C (Fd$\bar{3}$m, #227), hydrogen on a lattice site (H$_\text{C}$) | HSE06 hybrid DFT | nearest-neighbour H–C distance, charge state -2: 1.12 Å | H displacement from the ideal lattice site, charge state -2: 0.55 Å